Calculated properties

compound	symmetry	system	method	work function [eV]
ordered Mg0.75Cd0.25	-	thin film exposing the (0001) face, film thickness ~10 Å	WC	3.52
ordered Sc0.5In0.5N	R-3m	(10-10) facet, 4.7 Å slab	DFT-PBE	3.60